First-principles data

formula & system & functional & remark & Zr 3d5/2 binding energy (referenced to the vacuum level of the adsorbate-free surface, calibrated to one measured line) [eV] \\
\hline
bare (-111) surface of monoclinic ZrO2 & surface Zr atom (bonded to 6 O, and to Cl of the adsorbate; 1.3 Å below the adsorbate-free surface's top heavy atom; one of 4 alike) beside the adsorbed product of the step TiCl3* → TiCl2* + Cl* (earlier: TiCl4 dissociates at its bond to Cl), θ = 0.75 nm⁻² & PBEsol ΔSCF on r2SCAN+rVV10 geometries & its lab check passed, but had no case like this; its calibration, in a metal, may not carry over; the product may have lower forms; less sure for a transition metal in a compound & 186.59 \\
hydroxylated bixbyite In2O3(111) surface with 3.4 bridging OH groups per nm² & Zr atom (in C9H17N2Zr; bonded to 2 N and 5 C, and to O of the surface) of the adsorbed product of the step O-H* + ZrCp(NMe2)3 → O-Zr(C5H5)(NMe2)2* + HNMe2, θ = 0.56 nm⁻² & PBEsol ΔSCF on r2SCAN+rVV10 geometries & its lab check passed, but had no case like this; its calibration, in a metal, may not carry over; the product may have lower forms; less sure for a transition metal in a compound & 185.15 \\